Formula	Symmetry	Case	Method	Remark	Surface energy [J/m²]
V2Mn4Al3	P-3m1	(01-11) surface	DFT (r2SCAN)	-	1.97
(111)-oriented Ti2Cu3 surface	P4/nmm, #129	-	DFT-PBEsol	-	2.10
(01-18)-oriented HgInAsSe surface	R3m, #160	-	r2SCAN+rVV10	-	0.51
Ba2CdAs2	Cmc21	(010) surface	r2SCAN+rVV10	-	0.76
(013)-oriented HgIn2Te2 surface	P21/m, #11	-	DFT (r2SCAN)	perhaps lowered by a distortion	0.22
(121)-oriented Sr3Ni4Zn4 surface	Immm, #71	spin polarization neglected	DFT (r2SCAN)	-	0.80
(131)-oriented TbAgGa2 surface	Cmcm, #63	-	DFT (r2SCAN)	-	1.11
(110)-oriented ZnGaAlO4 surface	Imma, #74	-	r2SCAN+rVV10	-	1.70
(01-14)-oriented Cd2MnTe3 surface	P3m1, #156	-	r2SCAN+rVV10	-	0.42
(11-4)-oriented Zn4MnSe5 surface	Cm, #8	-	DFT (r2SCAN)	-	0.44
(100)-oriented YPt2Si surface	Pnma, #62	-	DFT (r2SCAN)	-	1.60
(110)-oriented δ-tantalum nitride surface	Fm-3m, #225	-	DFT (r2SCAN)	perhaps lowered by a distortion	1.62